Calculated properties

CaIrGa4 (Pmma) | optB88-vdW | density of states N(E) averaged over approximately EF ± 0.4 eV: 0.267 states/eV per atom
Ti8C5 (R-3m), Ge substituting for C (site 3 of 3), 1 in 10 | PBEsol (remark: doubtful: the average over energy may be far from the value at the Fermi level itself, and can even change the other way) | density of states N(E) averaged over approximately EF ± 0.4 eV: 0.549 states/eV per atom
Sr5Ga2Bi (I4/mcm), Sn substituting for Ga (site 2 of 2), 12.5% Sn | r2SCAN | density of states N(E) averaged over approximately EF ± 0.4 eV: 0.747 states/eV per atom
MgCu2-type BaPt2, Pd(Pt), substituted fraction x = 1/16 | LDA | density of states N(E) averaged over approximately EF ± 0.4 eV: 0.475 states/eV per atom